formula; symmetry; case; theory; result
LuO₃; Cmcm; +2% biaxial strain parallel to (001); TM; electronic DOS in a window of about ±0.2 eV centered on the Fermi energy 1.087 states/eV per atom
Al₃PdZr₂; R-3m; -; GGA-PBEsol; electronic DOS in a window of about ±0.2 eV centered on the Fermi energy 0.996 states/eV per atom
AuPt₅; P4/mmm; +1.2% biaxial strain parallel to (001); optB88-vdW; "electronic DOS in a window of about ±0.2 eV centered on the Fermi energy 1.553 states/eV per atom; total energy per atom referenced to zero strain 2.051 meV/atom; average in-plane stress (tensile positive) 1.619 GPa"
RhNiAl2; Cm; -; r2SCAN meta-GGA; "electronic DOS in a window of about ±0.2 eV centered on the Fermi energy 0.389 states/eV per atom; mean carrier speed at the Fermi energy 4.854 10⁵ m/s; Drude ħω_p (rms average over x, y and z) 4.862 eV; bulk resistivity × MFP, directional mean 12.31 10⁻¹⁶ Ω m²"
Ti₂SnCGe₂; I-4m2; using the SnSi₂CGe₂ cell parameters; MS-B86bl; electronic DOS in a window of about ±0.2 eV centered on the Fermi energy 0.403 states/eV per atom
CuAgSn; P4/nmm; on the lattice of CuInSn; r2SCAN+rVV10; electronic DOS in a window of about ±0.2 eV centered on the Fermi energy 0.411 states/eV per atom
HfTiWPd; P4mm; on the lattice of HfTiNbPd; r2SCAN meta-GGA; "electronic DOS in a window of about ±0.2 eV centered on the Fermi energy 0.672 states/eV per atom; mean carrier speed at the Fermi energy 4.128 10⁵ m/s; Drude ħω_p (rms average over x, y and z) 4.561 eV; basal-plane Drude plasma energy ħω_p 5.013 eV; bare c-axis plasma frequency ωp,c 3.482 eV; bulk resistivity × MFP, directional mean 11.65 10⁻¹⁶ Ω m²"
PtSrBaI; P2₁/m; -; HSE06 hybrid DFT; electronic DOS in a window of about ±0.2 eV centered on the Fermi energy 0.305 states/eV per atom